DFT results

| crystal | space group | system | functional | remark | result |
|---|---|---|---|---|---|
| Sc2Ru6C | Fm-3m | - | PET-MAD-S 1.6 (machine-learned potential) | - | V/N 14.0 Å^3/atom |
| InNi<sub>4</sub>Zr | #216 | - | PBEsol+U | - | density of states within about 0.2 eV of the Fermi energy 0.858 states/eV per atom |
| ordered Cd<sub>0.5</sub>Zn<sub>0.5</sub>S | #33 | - | DFT-LDA | - | theoretical smallest direct gap 1.491 eV |
| BIr<sub>6</sub>Y<sub>2</sub> | #225 | under biaxial strain of +2% in the (001) plane | r2SCAN meta-GGA | doubtful | ΔE vs. the undeformed cell 14.37 meV/atom |